DFT results

α-GeTe in R3m, S on Te's site; HSE06 (remark: this method missed its lab check); sole stable charge state 0.00 e
α-SnO, Be_Sn defect; r2SCAN+rVV10 with HSE06 band edges (remark: this method missed its lab check); sole stable charge state 0.00 e